DFT-r2SCAN predicts that Al3AuY (I4mm, no. 107) has an elastic stiffness C11 of 142 GPa, an elastic stiffness C12 of 60.6 GPa, an elastic stiffness C13 of 87.1 GPa, an elastic stiffness C33 of 142 GPa, an elastic stiffness C44 of 56.1 GPa and an elastic stiffness C66 of 59.2 GPa.
DFT-r2SCAN gives Ba3Sr2 (R-3m) an elastic stiffness C11 of 17.0 GPa, an elastic stiffness C12 of 6.7 GPa, an elastic stiffness C13 of 2.8 GPa, an elastic stiffness C33 of 25.0 GPa, an elastic stiffness C44 of 4.9 GPa and an elastic stiffness C14 of -3.9 GPa.
DFT-r2SCAN gives Ca5Ga2Pd (I4/mcm, no. 140) (remark: metallic, and in good metals electrons carry most of the heat) a B/G ratio of 3.32, a longitudinal wave velocity of 3.89 km/s, a shear wave velocity of 1.80 km/s, a mean acoustic wave velocity of 2.03 km/s, a Debye temperature of 199 K and a minimum lattice thermal conductivity of 0.45 W/(m K).
r2SCAN+rVV10 predicts that Na2NpSbTe4 (P2/m, no. 10) has a principal component of the electric field gradient at the antimony site of 3.80 ×10²¹ V/m², an electric field gradient asymmetry η at the antimony nucleus of 0.61, a magnitude of the Sb quadrupole coupling constant of 49.8 MHz and a highest-frequency Sb NQR line of 14.1 MHz.
DFT-r2SCAN gives Y2CoPd (P4/mmm) an Y 4d orbital occupancy per atom of 2.1, a centroid of the occupied Y 4d PDOS (EF = 0) of -2.08 eV, a Co 3d orbital occupancy per atom of 7.8, a centroid of the occupied Co 3d PDOS (EF = 0) of -1.92 eV, a Pd 4d orbital occupancy per atom of 9.3 and a centroid of the occupied Pd 4d PDOS (EF = 0) of -3.47 eV.
DFT-r2SCAN gives hafnium indium carbide (Hf2InC) (R3m, no. 160) a spectral reflectance R(λ) at 450 nm of 43 %, a spectral reflectance R(λ) at 550 nm of 43 %, a spectral reflectance R(λ) at 633 nm of 47 % and a spectral reflectance R(λ) at 650 nm of 47 %.
r2SCAN+rVV10 predicts that recoil-free γ-ray resonance absorption by tin-119 in Cl6Rb2SnTl2 (C2/m, no. 12) has a tin isomer shift referenced to SnO2 or CaSnO3 of 4.34 mm/s, a quadrupole splitting ΔEQ of Sn of -0.06 mm/s, a principal component of the electric field gradient at the tin site of 0.67 ×10²¹ V/m² and an electric field gradient asymmetry η at the tin nucleus of 0.94.
r2SCAN+rVV10 predicts that AgC3N2H6S (P-1, no. 2) has an elastic stiffness C11 of 33.0 GPa, an elastic stiffness C12 of 11.3 GPa, an elastic stiffness C13 of 15.6 GPa, an elastic stiffness C22 of 30.3 GPa, an elastic stiffness C23 of 13.5 GPa and an elastic stiffness C33 of 24.0 GPa.
DFT-r2SCAN gives YMnAl3 (Pnma) a principal component of the electric field gradient at the yttrium site of 4.98 ×10²¹ V/m², an electric field gradient asymmetry η at the yttrium nucleus of 0.59, a principal component of the electric field gradient at the manganese site of -1.63 ×10²¹ V/m², an electric field gradient asymmetry η at the manganese nucleus of 0.54, a magnitude of the Mn quadrupole coupling constant of 13.0 MHz and a highest-frequency Mn NQR line of 3.71 MHz.
r2SCAN+U predicts that Nd2NiO4 (I4/mmm, no. 139) (remark: 4f levels left out) has a convex hull distance ΔE_hull of 46 meV/atom, a density ρ of 7.56 g/cc and a net magnetisation without the 4f contribution of 0.00 μB per formula unit.
r2SCAN+rVV10 gives RbLiZnPo2 (I-4m2) a convex hull distance ΔE_hull of 0.0 meV/atom, a cohesive energy per atom of 2.63 eV per atom, a density ρ of 6.12 g/cc and a formation energy E_f calculated with spin–orbit coupling (SOC) of -0.739 eV per atom.
DFT-r2SCAN gives Na3Cm2(BO3)3 (Amm2, no. 38) an average volume of sodium atoms by Bader partitioning of 8.7 Å^3, an average Bader volume of Cm of 16.2 Å^3, an average volume of boron atoms by Bader partitioning of 1.6 Å^3 and an average volume of oxygen atoms by Bader partitioning of 15.3 Å^3.
DFT-r2SCAN gives Co2ScZr (P4/mmm, no. 123) a V/N of 16.0 A^3/atom.
DFT-r2SCAN predicts that Co15Fe2La2 (R-3m, no. 166) has a lanthanum 5d density of states at the Fermi energy per eV per lanthanum atom of 0.47, a lanthanum 4f density of states at the Fermi energy per eV per lanthanum atom of 0.071, an iron 3d density of states at the Fermi energy per eV per iron atom of 0.40 and a cobalt 3d density of states at the Fermi energy per eV per cobalt atom of 0.68.
DFT-r2SCAN predicts that Hf3NbZn2 (P4/mmm, no. 123) has a Hf 5d orbital occupancy per atom of 3.3, a centroid of the occupied Hf 5d PDOS (EF = 0) of -1.69 eV, a Nb 4d orbital occupancy per atom of 4.4, a centroid of the occupied Nb 4d PDOS (EF = 0) of -1.42 eV, a Zn 3d orbital occupancy per atom of 9.9 and a centroid of the occupied Zn 3d PDOS (EF = 0) of -7.23 eV.
DFT-r2SCAN gives Au6Hf2Ru (C2/m, no. 12) a CIE L* of 77, a color coordinate a* of 1, a CIE b* of -2 and a colour coordinate C* (CIELAB) of 2.
r2SCAN+rVV10 gives F2HgInTl (P2_1/m, no. 11) a V/N of 22.2 A^3/atom.
DFT-HSE06 gives FeOCl (Pmmn) a calculated smallest direct gap of 2.94 eV.
DFT-r2SCAN predicts that BiInTi6 (Pm-3, no. 200) has a V/N of 18.7 A^3/atom.
DFT-r2SCAN gives Sc6MnBi2 (P-62m) a formation energy per atom of -0.50 eV per atom.
DFT-r2SCAN predicts that sodium metaborate (NaBO2) (R-3c, no. 167) has a principal component of the electric field gradient at the sodium site of 0.52 ×10²¹ V/m², an electric field gradient asymmetry η at the sodium nucleus of 0.08, a magnitude of the Na quadrupole coupling constant of 1.31 MHz, a highest-frequency Na NQR line of 0.654 MHz, a principal component of the electric field gradient at the boron site of 2.43 ×10²¹ V/m² and an electric field gradient asymmetry η at the boron nucleus of 0.79.
r2SCAN+rVV10 gives Na3Br2Cl (Immm) a shear modulus μ of 15.5 GPa, a modulus of elasticity of 38.8 GPa, a negative ratio of transverse to axial strain of 0.25, a density ρ of 3.01 g/cc, a bulk modulus (K) of 25.7 GPa and an elastic anisotropy (universal index) of 0.53.
r2SCAN+U gives Fe2O9Sr3Zr (P-3m1, no. 164) an absorptive part of the interband relative permittivity at 3 eV of 4.3 and an absorptive part of the interband relative permittivity at 5 eV of 1.4.
r2SCAN+rVV10 shifted to the HSE06 gap predicts that trigallium heptachloride (Ga3Cl7) (Pna2_1, no. 33) has a n∞ of 1.82, a high-frequency dielectric constant ε∞ of 3.32, a 589 nm refractive index of 1.86, a birefringence Δn at long wavelengths of 0.005, a birefringence (λ = 589 nm) of 0.005 and an Abbe value of 30.
DFT-HSE06 gives Br2Cu3O4Ra2 (I4/mmm, no. 139) a calculated smallest direct gap of 2.87 eV.
DFT-HSE06 predicts that F2K2Mn2O7P2 (Pbcn, no. 60) has a magnitude of the largest Mn magnetic moment within atomic spheres of 4.24 μ_B.
DFT-r2SCAN predicts that AgAlAuSc (F-43m, no. 216) has a CIE L* of 78, a color coordinate a* of 0.00, a CIE b* of 10 and a colour coordinate C* (CIELAB) of 10.
r2SCAN+U gives Fe3LaO9Sr2 (P-3m1, no. 164) a splitting between the top valence band and the next same-spin band of 0.00 eV.
DFT-r2SCAN gives CaAl2Si2O7(OH)2·H2O (Cmcm, no. 63) a density ρ of 3.09 g/cc. In experiments on it, the density is 3.1 g/cm³ (lawsonite, printed as specific gravity).
r2SCAN+rVV10 predicts that AlCs3Te3 (P2_1/c, no. 14) has a Cs 5p orbital occupancy per atom of 6.0, an occupied Cs 5p band center relative to the valence band maximum of -8.38 eV, an Al 3p orbital occupancy per atom of 1.9, a Te 5s orbital occupancy per atom of 1.7, an occupied Te 5s band center relative to the valence band maximum of -9.75 eV and a Te 5p orbital occupancy per atom of 4.9.
DFT-r2SCAN gives GaMg6Si (Amm2, no. 38) a principal component of the electric field gradient at the gallium site of -7.08 ×10²¹ V/m², an electric field gradient asymmetry η at the gallium nucleus of 0.68, a magnitude of the Ga quadrupole coupling constant of 29.3 MHz, a highest-frequency Ga NQR line of 15.7 MHz, a principal component of the electric field gradient at the silicon site of -2.13 ×10²¹ V/m² and an electric field gradient asymmetry η at the silicon nucleus of 1.
DFT-r2SCAN predicts that Sc2SeSn (Pmmn, no. 59) has a CIE L* of 74, a color coordinate a* of 0.00, a CIE b* of 3 and a colour coordinate C* (CIELAB) of 3.